Formula & Symmetry & System & Functional & Result \\
\hline
TaTiNbMo3 & P2/c & 2 + 2 superlattice & r²SCAN & mean distance from Ta to its 14 nearest neighbours 2.974 Å; mean distance from Ti to its 14 nearest neighbours 2.972 Å \\
orthorhombic Ta$_5$Nb$_5$Mn$_2$ & Pmma & 2 + 2 superlattice & r²SCAN & mean distance from Ta to its 14 nearest neighbours 2.987 Å \\
orthorhombic Ti$_2$TaWMo$_2$Co$_2$ & Pmm2 & 2 + 2 superlattice & GGA-PBEsol & mean distance from Ta to its 14 nearest neighbours 2.850 Å \\